Calculated properties

Q: What does r²SCAN+rVV10 with HSE06 band edges give for Mn on Zn's site in AgZn2InTe4 (I-42m) (in the growth that favours it most)?
A: The formation energy (charge +1, Fermi level at VBM) is 0.37 eV and the formation energy (charge 0, Fermi level at VBM) is 0.05 eV.

Q: What does r2SCAN give for Mg2IrAu (P4/mmm)?
A: The principal EFG component Vzz at the Ir site is 3.77 ×10²¹ V/m² and the asymmetry parameter η of the Ir EFG tensor is 0.00.

Q: What does r2SCAN give for Na2Ti2Sb2O (I4/mmm)?
A: The principal EFG component Vzz at the Na site is 0.09 ×10²¹ V/m², the asymmetry parameter η of the Na EFG tensor is 0.29, the modulus of the sodium nuclear quadrupole coupling e²Qq/h is 0.234 MHz, the maximum sodium nuclear quadrupole resonance (NQR) frequency is 0.118 MHz and the asymmetry parameter η of the Ti EFG tensor is 0.21.

Q: What does r²SCAN+U+rVV10 give for Ti3SeCl7 (P3)?
A: The 298 K rms displacement ⟨u_c²⟩^(1/2) of titanium atoms is 0.128 Å, the √⟨u_⊥c²⟩ of Ti at 298 K is 0.105 Å, the 298 K rms displacement ⟨u_c²⟩^(1/2) of selenium atoms is 0.112 Å, the √⟨u_⊥c²⟩ of Se at 298 K is 0.107 Å, the 298 K rms displacement ⟨u_c²⟩^(1/2) of chlorine atoms is 0.134 Å and the √⟨u_⊥c²⟩ of Cl at 298 K is 0.121 Å.

Q: What does r²SCAN+rVV10 with dielectric-dependent hybrid r²SCAN band edges give for the GaAs(100) [F-43m]/ZnSnAs2(100) [I-42d] interface, coincidence cell 3 (remark: not checked against measurements)?
A: The valence band offset Ev(GaAs) − Ev(ZnSnAs2) is -0.19 eV and the conduction band offset Ec(GaAs) − Ec(ZnSnAs2) is 0.54 eV.

Q: What does r2SCAN give for Pd5Au4Al4 (I4/m)?
A: The principal EFG component Vzz at the Au site is 4.16 ×10²¹ V/m², the asymmetry parameter η of the Au EFG tensor is 0.58, the modulus of the gold nuclear quadrupole coupling e²Qq/h is 55.0 MHz and the maximum gold nuclear quadrupole resonance (NQR) frequency is 29.0 MHz.

Q: What does r2SCAN give for Ca3Ir2Zn (R-3c)?
A: The daylight transmittance of a 10 nm film is 36 %.

Q: What does r2SCAN give for the 197Au Mössbauer spectrum of Y2RuAu (P4/mmm)?
A: The Au Mössbauer ΔEQ is -0.86 mm/s, the principal EFG component Vzz at the Au site is -8.12 ×10²¹ V/m² and the asymmetry parameter η of the Au EFG tensor is 0.00.

Q: What does r²SCAN+U give for KNiP3O9 (R3)?
A: The K RMS displacement per axis at 0 K is 0.064 Å, the Ni RMS displacement per axis at 0 K is 0.040 Å, the P RMS displacement per axis at 0 K is 0.042 Å and the O RMS displacement per axis at 0 K is 0.059 Å.

Task: estimate the r²SCAN+rVV10 with HSE06 band edges result for the TiS2/1L BiOBr contact (remark: this method failed a lab check: a barrier's change between two contacts, against spectra).
Answer: electron barrier height 0.945 eV

Q: What does r²SCAN+SOC give for FeCoB (Pmma)?
A: The MAE per unit volume is 0.12 MJ/m³, the magnetic anisotropy energy (MAE) is 0.011 meV per magnetic atom, the magnetocrystalline anisotropy field μ₀H_A is 0.18 T, the κ (magnetic hardness) is 0.23 and the theoretical maximum energy product is 222 kJ/m³.

Task: estimate the HSE06 result for NaNi(SO4)2 (C2/m).
Answer: computed electronic band gap 0.86 eV

Task: estimate the r²SCAN+rVV10 result for Pm-3m NbO(100) on I41md NbP(001) (remark: the work of separation and contact potential missed their lab checks).
Answer: separation work 3.14 J/m^2 and Φ(NbO) − Φ(NbP) -1.11 eV

Q: What does r2SCAN give for Ba3Ta4O12 (Im-3m)?
A: The absorption cross section per unit volume of a small sphere in water from 400 to 700 nm is 2.0 μm²/μm³ and the absorption cross section per unit volume of a small sphere in water from 700 to 1350 nm is 43 μm²/μm³.

Q: What does r2SCAN give for Zn4B6O12Te (I-43m) (calculated at 600 K)?
A: The 100 × τ_4ph⁻¹/τ_total⁻¹ for heat-carrying modes is 14 and the percent of lattice heat conduction due to interband phonon tunneling is 13.

Task: estimate the r2SCAN result for Sr5Ge2Bi (I4/mcm).
Answer: E above hull 0.0 meV/atom, cohesive energy of the solid 3.21 eV per atom, density 4.79 g cm⁻³ and SOC-corrected formation energy -0.825 eV per atom

Q: What does HSE06 give for a-GeSbTeS (atomic ratio Ge:Sb:Te:S = 9:13:22.6:55.4) (remark: a learned potential made the glass)?
A: The computed band gap (tail states excluded) is 2.117 eV.

Task: estimate the r²SCAN+rVV10 and r²SCAN result for La3AlS6 (Cmc21).
Answer: electron effective mass including polaronic renormalisation 2.1 mₑ

Q: What does r²SCAN+rVV10 give for I4/mcm CsN3(110) on Pn-3m SiC2N4(111)?
A: The separation work is 0.35 J/m^2.

Q: What does r²SCAN+SOC give for Zr6FeSe2 (P-62m)?
A: The MAE per unit volume is 0.30 MJ/m³ and the magnetic anisotropy energy (MAE) is 0.33 meV per magnetic atom.

Task: estimate the r²SCAN+SOC result for Nb2CoPt5 (Amm2).
Answer: m_orb(Co) for M ∥ b 0.037 μ_B

Q: What does r2SCAN give for Nb6PdAu (Cmmm)?
A: The modulus of the gold nuclear quadrupole coupling e²Qq/h is 70.2 MHz and the maximum gold nuclear quadrupole resonance (NQR) frequency is 36.4 MHz.

Task: estimate the r2SCAN result for Lu4Ir7Ge6 (Im-3m).
Answer: principal EFG component Vzz at the Ge site -0.09 ×10²¹ V/m²

Q: What does r²SCAN+rVV10 give for Bi4SeS2 (R-3m)?
A: The DOS at the Fermi level (SOC included) is 0.10 per eV per atom.

Task: estimate the r²SCAN+rVV10 with dielectric-dependent hybrid r²SCAN band edges result for the AlP(111)A [F-43m]/GaAs(111)B [F-43m] interface, coincidence cell 3 (remark: not checked against measurements).
Answer: conduction band offset Ec(AlP) − Ec(GaAs) -0.10 eV

Q: What does r2SCAN give for Cs2Pa3UO12 (R-3m)?
A: The Curie point is 25 K, the Dsw is 444 meV Å² and the exchange stiffness coefficient is 0.38 pJ/m.

Q: What does r2SCAN give for the 189Os Mössbauer resonance in LaOsGe3 (I4mm)?
A: The isomer shift δ at the Os site referred to the iridium-189 source is -0.02 mm/s, the eQV_zz(Os) is -2.73 mm/s, the principal EFG component Vzz at the Os site is -3.83 ×10²¹ V/m² and the asymmetry parameter η of the Os EFG tensor is 0.00.

Task: estimate the r²SCAN+rVV10 with HSE06 band edges result for a native Al interstitial in GaAlSb2 (R3m) (at the defect's most favorable μ limit) (remark: further charges may be stable).
Answer: defect formation enthalpy with the Fermi energy at midgap 1.59 eV

Q: What does r²SCAN+SOC give for LaZnSn (P63/mmc) (remark: The undoped crystal's own electrons and holes change the coefficient by 10 μV/K or more up to 10²⁰ per cm³ at 300 K, up to 10²¹ at 600 K and up to 10²¹ at 900 K, and the second set's often at heavier doping and lower temperature too. Those values, of which some even have their sign reversed, hang on the overlap, and on giving electrons and holes the same relaxation time. r2SCAN can close a real gap. HSE06 gives these bands no gap)?
A: The undoped Seebeck coefficient α at 300 K (scattering rate ∝ DOS) is -3 μV/K, the undoped Seebeck coefficient α at 600 K (scattering rate ∝ DOS) is 3 μV/K and the undoped Seebeck coefficient α at 900 K (scattering rate ∝ DOS) is 8 μV/K.

Task: estimate the r²SCAN+SOC result for LuCoSn (Pnma).
Answer: MAE per unit volume 0.050 MJ/m³ and magnetic anisotropy energy (MAE) 0.018 meV per magnetic atom

Q: What does r2SCAN give for YMg5Ir2 (Immm)?
A: The principal EFG component Vzz at the Ir site is -6.88 ×10²¹ V/m², the asymmetry parameter η of the Ir EFG tensor is 0.06, the modulus of the iridium nuclear quadrupole coupling e²Qq/h is 136 MHz and the maximum iridium nuclear quadrupole resonance (NQR) frequency is 67.9 MHz.

Task: estimate the r2SCAN result for lithium cyanamide (I4/mmm) (calculated at 600 K).
Answer: median mean free path of heat-carrying phonons 14 nm and median relaxation time of heat-carrying phonons 2.9 ps